Calculated properties

Crystal	Symmetry	Functional	Magnetic moment [μB/atom]
Rh2CdGe	Fm-3m	r2SCAN	0.00
FeCo6	R-3m	r2SCAN	2.05
C14 zirconium dialuminide	P6_3/mmc	r2SCAN	0.00
Ti-Ni-Zn compound TiNiZn2	F-43m	r2SCAN	0.00